Task: estimate the DD-r2SCAN result for Ga-site Ru in gallium nitride (GaN) (net spin 0 μB at charge +1 and 1 μB at charge 0) (remark: such values missed their lab check).
Answer: photon energy of vertical emission on electron capture at charge +1, if radiative 0.44 eV, vertical excitation energy from the defect level to the CBM, initial charge state 0 1.80 eV, vertical emission energy for radiative capture of a hole by the defect in charge state 0 1.89 eV and Franck-Condon photoionization energy for hole release from charge +1 3.25 eV

Q: What does HISS give for the Sb–N complex (Sb_{Si}–N_{i}) in silicon (Si) (net spin 1 μB at charge +1 and 0 μB at charge 0) (remark: such values missed their lab check)?
A: The photon energy of vertical emission on electron capture at charge +1, if radiative is 0.24 eV, the vertical excitation energy from the defect level to the CBM, initial charge state 0 is 1.30 eV, the vertical emission energy for radiative capture of a hole by the defect in charge state 0 is 0.13 eV and the Franck-Condon photoionization energy for hole release from charge +1 is 1.19 eV.

Q: What does DFT-r2SCAN give for Ru on Ga's site in zinc-blende GaP (space group F-43m) (net spin 0 μB at charge +1 and 1 μB at charge 0) (remark: such energies were too low in their lab check)?
A: The photon energy of vertical emission on electron capture at charge +1, if radiative is 1.00 eV, the vertical excitation energy from the defect level to the CBM, initial charge state 0 is 1.35 eV, the vertical emission energy for radiative capture of a hole by the defect in charge state 0 is 0.49 eV and the Franck-Condon photoionization energy for hole release from charge +1 is 0.85 eV.

Task: estimate the HISS result for Zr-site Ru in monoclinic zirconia (space group P21/c, monoclinic) (net spin 1 μB at charge -3 and 0 μB at charge -4, in a metastable form at charge -3) (remark: one charge is never the lowest (negative U); a lower electronic state was found; the host also self-traps holes; such values missed their lab check).
Answer: vertical emission energy for radiative capture of a hole by the defect in charge state -4 3.70 eV

Task: estimate the DD-r2SCAN result for interstitial Si in 4H-SiC (space group P63mc) (net spin 0 μB at charge +4 and 1 μB at charge +3, in a metastable form at charge +3) (remark: one charge is never the lowest (negative U); an unsure charge correction; such values missed their lab check).
Answer: photon energy of vertical emission on electron capture at charge +4, if radiative 1.28 eV, vertical excitation energy from the defect level to the CBM, initial charge state +3 1.98 eV, vertical emission energy for radiative capture of a hole by the defect in charge state +3 1.53 eV and Franck-Condon photoionization energy for hole release from charge +4 2.22 eV

Task: estimate the DD-r2SCAN result for O-site C in monoclinic hafnium oxide (space group P21/c, monoclinic) (on the O site with 3 Hf neighbours at a mean 2.08 Å, net spin 0 μB at charge +2 and 1 μB at charge +1, in a metastable form at charge +2) (remark: one charge is never the lowest (negative U); the spin is unsure; a lower electronic state was found; such values missed their lab check).
Answer: photon energy of vertical emission on electron capture at charge +2, if radiative 2.22 eV and vertical excitation energy from the defect level to the CBM, initial charge state +1 4.79 eV

Task: estimate the HISS result for a Si monovacancy in beta-silicon nitride (net spin 2 μB at charge 0 and 1 μB at charge -1) (remark: such values missed their lab check).
Answer: photon energy of vertical emission on electron capture at charge 0, if radiative 3.89 eV, vertical excitation energy from the defect level to the CBM, initial charge state -1 5.83 eV, vertical emission energy for radiative capture of a hole by the defect in charge state -1 0.80 eV and Franck-Condon photoionization energy for hole release from charge 0 2.74 eV

Q: What does DFT-r2SCAN give for an In monovacancy in c-indium oxide (on the In site with 6 O neighbours at a mean 2.19 Å, net spin 0 μB at charge -1 and 1 μB at charge -2, in a metastable form at charge -1) (remark: one charge is never the lowest (negative U); a lower electronic state was found; less sure for a partly filled level; the host also self-traps holes; such energies were too low in their lab check)?
A: The vertical emission energy for radiative capture of a hole by the defect in charge state -2 is 0.11 eV and the Franck-Condon photoionization energy for hole release from charge -1 is 0.76 eV.

Q: What does DD-r2SCAN give for the C–H complex (C_{Ge}–H_{i}) in germanium (Ge) (net spin 1 μB at charge 0 and 0 μB at charge -1, in a metastable form at charge 0) (remark: it has rearranged away from the named sites; such values missed their lab check)?
A: The photon energy of vertical emission on electron capture at charge 0, if radiative is 0.29 eV and the Franck-Condon photoionization energy for hole release from charge 0 is 0.41 eV.

Task: estimate the DFT-HSE06 result for a P monovacancy in indium phosphide (InP) (net spin 0 μB at charge +3 and 1 μB at charge +2) (remark: one charge is never the lowest (negative U); such energies were too low in their lab check).
Answer: photon energy of vertical emission on electron capture at charge +3, if radiative 0.43 eV and Franck-Condon photoionization energy for hole release from charge +3 0.92 eV

Q: What does DD-r2SCAN give for O-site Se in α-alumina (net spin 0 μB at charge +4 and 1 μB at charge +3) (remark: it has rearranged away from the named sites; one charge is never the lowest (negative U); an unsure charge correction; such values missed their lab check)?
A: The photon energy of vertical emission on electron capture at charge +4, if radiative is 3.74 eV, the vertical excitation energy from the defect level to the CBM, initial charge state +3 is 8.19 eV, the vertical emission energy for radiative capture of a hole by the defect in charge state +3 is 1.96 eV and the Franck-Condon photoionization energy for hole release from charge +4 is 6.41 eV.

Task: estimate the DFT-r2SCAN result for W on Hf's site in HfZrO4 (space group Pc) (net spin 1 μB at charge +1 and 2 μB at charge 0) (remark: the host also self-traps holes; such energies were too low in their lab check).
Answer: vertical emission energy for radiative capture of a hole by the defect in charge state 0 1.91 eV and Franck-Condon photoionization energy for hole release from charge +1 3.61 eV

Task: estimate the DD-r2SCAN result for an O monovacancy in A-lanthanum oxide (on the O site with 6 La neighbours at a mean 2.73 Å, net spin 0 μB at charge +2 and 1 μB at charge +1, in a metastable form at charge +2) (remark: the host also self-traps holes; such values missed their lab check).
Answer: vertical emission energy for radiative capture of a hole by the defect in charge state +1 2.59 eV and Franck-Condon photoionization energy for hole release from charge +2 4.53 eV

Q: What does HISS give for O-site P in magnesium oxide (MgO) (net spin 0 μB at charge +5 and 1 μB at charge +4) (remark: it has rearranged away from the named sites; one charge is never the lowest (negative U); an unsure charge correction; such values missed their lab check)?
A: The photon energy of vertical emission on electron capture at charge +5, if radiative is 2.83 eV and the Franck-Condon photoionization energy for hole release from charge +5 is 4.98 eV.

Q: What does DFT-r2SCAN give for O-site Se in α-quartz silica (space group P3221, trigonal) (net spin 1 μB at charge -1 and 0 μB at charge -2, in a metastable form at charge -1) (remark: one charge is never the lowest (negative U); such energies were too low in their lab check)?
A: The photon energy of vertical emission on electron capture at charge -1, if radiative is 1.09 eV, the vertical excitation energy from the defect level to the CBM, initial charge state -2 is 2.99 eV, the vertical emission energy for radiative capture of a hole by the defect in charge state -2 is 3.62 eV and the Franck-Condon photoionization energy for hole release from charge -1 is 5.52 eV.

Task: estimate the HISS result for Zn on Ga's site next to interstitial H in InGaZnO4 (space group P2/m) (with its cations ordered, net spin 1 μB at charge +1 and 0 μB at charge 0) (remark: such values missed their lab check).
Answer: photon energy of vertical emission on electron capture at charge +1, if radiative 2.03 eV and Franck-Condon photoionization energy for hole release from charge +1 2.01 eV